Computed values

r²SCAN with half a core hole run on amorphous InGaZnO₄, O atom (neighbours Ga at 1.84 Å (which has 4 O), Ga at 1.89 Å (5 O), In at 2.14 Å (6 O)), defect-free, melt-quenched sample 7, broadened by 1 eV, energy scale aligned to the experimental peak of ZnO (remark: such values missed their lab check; a learned potential made the glass) finished: oxygen K-edge XAS onset (0.25 Mb cross-section threshold) = 532.71 eV, O K-edge absorption centroid position in the 528–548 eV window = 538.99 eV, O K-edge XANES peak energy (peak 1 of 3) = 535.5 eV, energy of the 2nd of 3 maxima in the oxygen K-edge X-ray absorption spectrum = 538.0 eV, O K-edge XANES peak position (peak 3 of 3) = 541.4 eV
LAK with a full core hole on r²SCAN geometries run on amorphous InZnO_x (In/Zn = 1/1), O atom (of a hydroxyl; neighbours Zn at 1.97 Å (which has 4 O), Zn at 2.06 Å (4 O), Zn at 2.46 Å (5 O); H at 1.024 Å; 1.02 Å from the defect) at interstitial H (charge +1; as a hydroxyl; nearest metals Zn at 2.2 Å, Zn at 2.3 Å, In at 2.4 Å, Zn at 2.8 Å and In at 2.9 Å), broadening of 1 eV, energy axis shifted so the ZnO peak matches experiment (remark: such values missed their lab check; a learned potential made the glass) finished: oxygen K-edge XAS onset (0.25 Mb cross-section threshold) = 533.06 eV, O K-edge absorption centroid position in the 528–548 eV window = 539.44 eV, O K-edge XANES peak energy (peak 1 of 4) = 535.1 eV, energy of the 2nd of 4 maxima in the oxygen K-edge X-ray absorption spectrum = 537.0 eV, O K-edge XANES peak position (peak 3 of 4) = 540.1 eV, energy position of peak 4 of 4 in the O K-edge X-ray absorption near-edge structure = 545.6 eV
r²SCAN with half a core hole run on amorphous InGaO_x (In/Ga = 1/1), O atom (neighbours Ga at 1.85 Å (which has 5 O), In at 2.02 Å (6 O), In at 2.22 Å (6 O)), defect-free, melt-quenched sample 2, broadened by 1 eV, energy scale aligned to the experimental peak of ZnO (remark: such values missed their lab check; a learned potential made the glass) finished: oxygen K-edge XAS onset (0.25 Mb cross-section threshold) = 531.52 eV, O K-edge absorption centroid position in the 528–548 eV window = 538.98 eV, O K-edge XANES peak energy (peak 1 of 5) = 532.8 eV, energy of the 2nd of 5 maxima in the oxygen K-edge X-ray absorption spectrum = 534.7 eV, O K-edge XANES peak position (peak 3 of 5) = 538.7 eV, energy position of peak 4 of 5 in the O K-edge X-ray absorption near-edge structure = 541.6 eV
r²SCAN with half a core hole run on amorphous multicomponent oxide with In, Ga and Zn cations in a mole ratio of 1:3:2, O atom (neighbours Ga at 1.81 Å (which has 3 O), Ga at 1.90 Å (4 O), Zn at 2.09 Å (4 O); 2.7 Å from the defect) at an O vacancy (charge +2; the missing O was bonded to 2 Ga and 1 Zn; nearest metals Ga at 2.3 Å, Zn at 2.7 Å, Ga at 3.2 Å, Ga at 3.4 Å and Zn at 3.5 Å), broadening of 1 eV, energy axis shifted so the ZnO peak matches experiment (remark: such values missed their lab check; a learned potential made the glass) finished: oxygen K-edge XAS onset (0.25 Mb cross-section threshold) = 531.72 eV, O K-edge absorption centroid position in the 528–548 eV window = 538.58 eV, O K-edge XANES peak energy (peak 1 of 2) = 535.6 eV, energy of the 2nd of 2 maxima in the oxygen K-edge X-ray absorption spectrum = 544.8 eV
LAK with a full core hole on r²SCAN geometries run on amorphous multicomponent oxide with In, Ga and Zn cations in a mole ratio of 1:2:1, O atom (neighbours Ga at 1.88 Å (which has 4 O), Ga at 1.94 Å (4 O), In at 2.16 Å (5 O), Zn at 2.29 Å (4 O); 2.33 Å from the defect) at an O vacancy (charge +2; the missing O was bonded to 2 Ga and 1 Zn; nearest metals Zn at 2.2 Å, Ga at 2.3 Å, Ga at 2.3 Å, Ga at 3.0 Å and Ga at 3.2 Å), broadening of 1 eV, energy axis shifted so the ZnO peak matches experiment (remark: such values missed their lab check; a learned potential made the glass) finished: oxygen K-edge XAS onset (0.25 Mb cross-section threshold) = 532.64 eV, O K-edge absorption centroid position in the 528–548 eV window = 538.27 eV, O K-edge XANES peak energy (peak 1 of 2) = 534.9 eV, energy of the 2nd of 2 maxima in the oxygen K-edge X-ray absorption spectrum = 537.4 eV
r²SCAN with half a core hole run on amorphous multicomponent oxide with In, Ga and Zn cations in a mole ratio of 1:1:2, O atom (neighbours Ga at 1.84 Å (which has 5 O), Zn at 1.91 Å (4 O), Zn at 1.97 Å (4 O)), defect-free, melt-quenched sample 3, broadened by 1 eV, energy scale aligned to the experimental peak of ZnO (remark: such values missed their lab check; a learned potential made the glass) finished: oxygen K-edge XAS onset (0.25 Mb cross-section threshold) = 532.11 eV, O K-edge absorption centroid position in the 528–548 eV window = 539.03 eV, O K-edge XANES peak energy (peak 1 of 4) = 534.1 eV, energy of the 2nd of 4 maxima in the oxygen K-edge X-ray absorption spectrum = 536.9 eV, O K-edge XANES peak position (peak 3 of 4) = 541.0 eV, energy position of peak 4 of 4 in the O K-edge X-ray absorption near-edge structure = 545.7 eV
r²SCAN with half a core hole run on amorphous In-Ga-Zn oxide (In:Ga:Zn = 2:1:1), O atom (of those within 4 Å) whose 1s level changes most at an O vacancy (charge +2) (remark: such values missed their lab check; a learned potential made the glass; some sites aren't minima in HSE06; some sites include a lasting rearrangement of the glass) finished: 16-site average of the O K-shell photoabsorption threshold Eth (0.25 Mb crossing, 1 eV smearing, calibrated to the experimental ZnO peak position) = 531.48 eV, minimum O K-edge absorption onset over 16 sites (cross-section threshold 0.25 Mb, 1 eV broadening, calibrated to the measured ZnO peak) = 530.27 eV, onset energy E_onset of the O K absorption edge at 0.25 Mb (largest of 16 site values, 1 eV broadening, calibrated against the measured ZnO peak) = 532.92 eV, 1σ(E_onset) for O K-edge absorption over 16 sites = 0.58 eV, intensity-weighted mean energy of O K-edge absorption in the 528–548 eV range, averaged over 16 sites, with spectra broadened by 1 eV and calibrated to the measured peak of ZnO = 538.70 eV, lowest of 16 site-resolved oxygen K-edge absorption centroids (taken from 528 to 548 eV, spectra broadened by 1 eV and calibrated to the experimental ZnO peak) = 538.07 eV
r²SCAN with a full core hole run on amorphous In-Ga-Zn oxide (In:Ga:Zn = 5:1:6), O atom (neighbours Zn at 1.93 Å (which has 4 O), Zn at 1.96 Å (4 O), In at 2.09 Å (6 O)), defect-free, quenched sample 3, 1 eV broadening, energy scale calibrated to ZnO's measured peak (remark: such values missed their lab check; a learned potential made the glass) finished: oxygen K-edge XAS onset (0.25 Mb cross-section threshold) = 531.41 eV, O K-edge absorption centroid position in the 528–548 eV window = 538.52 eV, O K-edge XANES peak energy (peak 1 of 3) = 533.5 eV, energy of the 2nd of 3 maxima in the oxygen K-edge X-ray absorption spectrum = 537.2 eV, O K-edge XANES peak position (peak 3 of 3) = 540.8 eV
LAK with a full core hole on r²SCAN geometries run on amorphous Ga2O3, O atom (neighbours Ga at 1.86 Å (which has 4 O), Ga at 1.89 Å (5 O), Ga at 2.09 Å (5 O)), defect-free, quenched sample 3, 1 eV broadening, energy scale calibrated to ZnO's measured peak (remark: such values missed their lab check; a learned potential made the glass) finished: oxygen K-edge XAS onset (0.25 Mb cross-section threshold) = 532.50 eV, O K-edge absorption centroid position in the 528–548 eV window = 538.53 eV, O K-edge XANES peak energy (peak 1 of 2) = 534.2 eV, energy of the 2nd of 2 maxima in the oxygen K-edge X-ray absorption spectrum = 537.8 eV
LAK with a full core hole on r²SCAN geometries run on amorphous multicomponent oxide with In, Ga and Zn cations in a mole ratio of 1:3:6, O atom (neighbours Zn at 1.91 Å (which has 3 O), Zn at 1.96 Å (5 O), In at 2.08 Å (4 O); 2.77 Å from the defect) at an O vacancy (charge 0; the missing O was bonded to 1 In, 1 Ga and 2 Zn; nearest metals Ga at 1.7 Å, Zn at 1.7 Å, Zn at 1.9 Å, In at 2.8 Å and Ga at 3.5 Å), broadening of 1 eV, energy axis shifted so the ZnO peak matches experiment (remark: such values missed their lab check; a learned potential made the glass) finished: oxygen K-edge XAS onset (0.25 Mb cross-section threshold) = 531.09 eV, O K-edge absorption centroid position in the 528–548 eV window = 538.38 eV, O K-edge XANES peak energy (peak 1 of 3) = 534.8 eV, energy of the 2nd of 3 maxima in the oxygen K-edge X-ray absorption spectrum = 541.5 eV, O K-edge XANES peak position (peak 3 of 3) = 545.7 eV
LAK with a full core hole on r²SCAN geometries run on amorphous multicomponent oxide with In, Ga and Zn cations in a mole ratio of 10:1:1, O atom (neighbours In at 2.15 Å (which has 3 O), In at 2.17 Å (5 O), In at 2.19 Å (5 O), In at 2.37 Å (6 O); 2.45 Å from the defect) at an O vacancy (charge 0; the missing O was bonded to 3 In; nearest metals In at 1.5 Å, In at 1.9 Å, In at 2.6 Å, In at 3.0 Å and In at 3.5 Å), broadening of 1 eV, energy axis shifted so the ZnO peak matches experiment (remark: such values missed their lab check; a learned potential made the glass) finished: oxygen K-edge XAS onset (0.25 Mb cross-section threshold) = 531.19 eV, O K-edge absorption centroid position in the 528–548 eV window = 538.10 eV, O K-edge XANES peak energy (peak 1 of 2) = 533.5 eV, energy of the 2nd of 2 maxima in the oxygen K-edge X-ray absorption spectrum = 538.4 eV
r²SCAN with a full core hole run on amorphous InGaO_x (In/Ga = 3/1), O atom (neighbours In at 2.13 Å (which has 7 O), In at 2.14 Å (5 O), In at 2.16 Å (6 O), In at 2.32 Å (6 O)), defect-free, melt-quenched sample 1, broadened by 1 eV, energy scale aligned to the experimental peak of ZnO (remark: such values missed their lab check; a learned potential made the glass) finished: oxygen K-edge XAS onset (0.25 Mb cross-section threshold) = 531.77 eV, O K-edge absorption centroid position in the 528–548 eV window = 538.28 eV, O K-edge XANES peak energy (peak 1 of 2) = 533.5 eV, energy of the 2nd of 2 maxima in the oxygen K-edge X-ray absorption spectrum = 537.7 eV
LAK with a full core hole on r²SCAN geometries run on amorphous In₂O₃, hydroxyl's O at interstitial H (charge +1) (remark: such values missed their lab check; a learned potential made the glass; some sites aren't minima in HSE06; some sites include a lasting rearrangement of the glass) finished: 16-site average of the O K-shell photoabsorption threshold Eth (0.25 Mb crossing, 1 eV smearing, calibrated to the experimental ZnO peak position) = 533.22 eV, minimum O K-edge absorption onset over 16 sites (cross-section threshold 0.25 Mb, 1 eV broadening, calibrated to the measured ZnO peak) = 532.63 eV, onset energy E_onset of the O K absorption edge at 0.25 Mb (largest of 16 site values, 1 eV broadening, calibrated against the measured ZnO peak) = 533.69 eV, 1σ(E_onset) for O K-edge absorption over 16 sites = 0.32 eV, mean O K-edge absorption onset over the 4 sites bonded to 2 In (cross-section threshold 0.25 Mb, 1 eV broadening, calibrated to the measured ZnO peak) = 532.85 eV, mean O K-edge absorption onset over the 11 sites bonded to 3 In (cross-section threshold 0.25 Mb, 1 eV broadening, calibrated to the measured ZnO peak) = 533.32 eV
r²SCAN with half a core hole run on amorphous multicomponent oxide with In, Ga and Zn cations in a mole ratio of 2:1:2, O atom (neighbours Ga at 1.82 Å (which has 4 O), Ga at 1.92 Å (5 O), Zn at 1.92 Å (4 O)), defect-free, melt-quenched sample 1, broadened by 1 eV, energy scale aligned to the experimental peak of ZnO (remark: such values missed their lab check; a learned potential made the glass) finished: oxygen K-edge XAS onset (0.25 Mb cross-section threshold) = 532.69 eV, O K-edge absorption centroid position in the 528–548 eV window = 538.98 eV, O K-edge XANES peak energy (peak 1 of 2) = 536.6 eV, energy of the 2nd of 2 maxima in the oxygen K-edge X-ray absorption spectrum = 538.5 eV
LAK with a full core hole on r²SCAN geometries run on amorphous InZnO_x (In/Zn = 1/3), O atom (of a hydroxyl; neighbours Zn at 2.04 Å (which has 5 O), Zn at 2.10 Å (4 O), In at 2.32 Å (6 O); H at 0.970 Å; 0.97 Å from the defect) at interstitial H (charge +1; as a hydroxyl; nearest metals Zn at 2.4 Å, Zn at 2.4 Å, Zn at 2.4 Å, In at 2.5 Å and In at 2.7 Å), broadening of 1 eV, energy axis shifted so the ZnO peak matches experiment (remark: such values missed their lab check; a learned potential made the glass) finished: oxygen K-edge XAS onset (0.25 Mb cross-section threshold) = 533.50 eV, O K-edge absorption centroid position in the 528–548 eV window = 539.22 eV, energy of the sole O K-edge XANES peak = 536.0 eV
r²SCAN with half a core hole run on amorphous multicomponent oxide with In, Ga and Zn cations in a mole ratio of 2:2:1, mean spectrum of 8 random O atoms, defect-free, melt-quenched sample 2, broadened by 1 eV, energy scale aligned to the experimental peak of ZnO (remark: such values missed their lab check; a learned potential made the glass) finished: oxygen K-edge XAS onset (0.25 Mb cross-section threshold) = 531.66 eV, O K-edge absorption centroid position in the 528–548 eV window = 538.65 eV, energy of the sole O K-edge XANES peak = 538.7 eV
LAK with a full core hole on r²SCAN geometries run on amorphous multicomponent oxide with In, Ga and Zn cations in a mole ratio of 4:1:1, O atom (neighbours In at 2.06 Å (which has 5 O), In at 2.12 Å (5 O), In at 2.14 Å (5 O); 2.24 Å from the defect) at an O vacancy (charge +2; the missing O was bonded to 4 In; nearest metals In at 2.3 Å, In at 2.3 Å, In at 2.5 Å, In at 2.6 Å and Ga at 3.7 Å), broadening of 1 eV, energy axis shifted so the ZnO peak matches experiment (remark: such values missed their lab check; a learned potential made the glass) finished: oxygen K-edge XAS onset (0.25 Mb cross-section threshold) = 531.00 eV, O K-edge absorption centroid position in the 528–548 eV window = 538.35 eV, O K-edge XANES peak energy (peak 1 of 3) = 532.4 eV, energy of the 2nd of 3 maxima in the oxygen K-edge X-ray absorption spectrum = 536.0 eV, O K-edge XANES peak position (peak 3 of 3) = 541.4 eV
LAK with a full core hole on r²SCAN geometries run on amorphous multicomponent oxide with In, Ga and Zn cations in a mole ratio of 4:2:3, O atom (neighbours Ga at 1.90 Å (which has 5 O), Ga at 1.93 Å (5 O), Zn at 1.95 Å (4 O), In at 2.28 Å (6 O)), defect-free, melt-quenched sample 1, broadened by 1 eV, energy scale aligned to the experimental peak of ZnO (remark: such values missed their lab check; a learned potential made the glass) finished: oxygen K-edge XAS onset (0.25 Mb cross-section threshold) = 532.74 eV, O K-edge absorption centroid position in the 528–548 eV window = 538.78 eV, O K-edge XANES peak energy (peak 1 of 2) = 534.7 eV, energy of the 2nd of 2 maxima in the oxygen K-edge X-ray absorption spectrum = 538.5 eV
r²SCAN with a full core hole run on amorphous multicomponent oxide with In, Ga and Zn cations in a mole ratio of 5:1:3, O atom (neighbours Ga at 1.83 Å (which has 4 O), Zn at 1.96 Å (4 O), In at 2.19 Å (6 O), In at 2.40 Å (6 O)), defect-free, melt-quenched sample 1, broadened by 1 eV, energy scale aligned to the experimental peak of ZnO (remark: such values missed their lab check; a learned potential made the glass) finished: oxygen K-edge XAS onset (0.25 Mb cross-section threshold) = 532.55 eV, O K-edge absorption centroid position in the 528–548 eV window = 538.59 eV, O K-edge XANES peak energy (peak 1 of 3) = 534.0 eV, energy of the 2nd of 3 maxima in the oxygen K-edge X-ray absorption spectrum = 536.8 eV, O K-edge XANES peak position (peak 3 of 3) = 539.7 eV
r²SCAN with a full core hole run on amorphous multicomponent oxide with In, Ga and Zn cations in a mole ratio of 3:1:2, O atom (of a hydroxyl; neighbours Ga at 1.92 Å (which has 5 O), Zn at 2.07 Å (4 O), In at 2.52 Å (5 O); H at 0.992 Å; 0.99 Å from the defect) at interstitial H (charge +1; as a hydroxyl; nearest metals Zn at 2.3 Å, Ga at 2.4 Å, Zn at 2.7 Å, In at 2.8 Å and Ga at 2.9 Å), broadening of 1 eV, energy axis shifted so the ZnO peak matches experiment (remark: such values missed their lab check; a learned potential made the glass) finished: oxygen K-edge XAS onset (0.25 Mb cross-section threshold) = 534.11 eV, O K-edge absorption centroid position in the 528–548 eV window = 539.42 eV, energy of the sole O K-edge XANES peak = 537.4 eV